Simulation summary

Compound & Symmetry & Case & Theory & Remark & Result \\
\hline
ordered Hf$_{0.5}$Zr$_{0.5}$O$_2$ & Pc & Sb at the Hf position, polar orthorhombic phase, alternating Hf/Zr (001) layers, charge state +1 & r2SCAN & such values missed their lab check, which had only other elements & mean initial-state Zr 3d binding energy shift of 2 atoms at 3.4 Å from the defect centre, relative to the pristine crystal 0.21 eV; initial-state Zr 3d BE shift vs. pristine bulk (one atom, 3.5 Å from defect center) 0.23 eV; initial-state Zr 3d BE shift vs. pristine bulk (one atom, 3.6 Å from defect center) 0.08 eV; initial-state Zr 3d BE shift vs. pristine bulk (one atom, 3.7 Å from defect center) 0.20 eV \\
monoclinic ZrO2 & P21/c & Ca on Zr's site, charge -2 & r2SCAN & such values missed their lab check, which had only other elements & initial-state Zr 3d BE shift vs. pristine bulk (one atom, 3.3 Å from defect center) -0.51 eV; mean Zr 3d BE shift vs. defect-free bulk in the initial-state approximation (2 atoms 3.4 Å from the defect centre, lower-valued of 2 groups at this distance) -0.48 eV; mean Zr 3d BE shift vs. defect-free bulk in the initial-state approximation (2 atoms 3.4 Å from the defect centre, higher-valued of 2 groups at this distance) -0.36 eV; mean initial-state Zr 3d binding energy shift of 2 atoms at 3.5 Å from the defect centre, relative to the pristine crystal -0.38 eV; initial-state Zr 3d BE shift vs. pristine bulk (one atom, 3.9 Å from defect center) -0.54 eV \\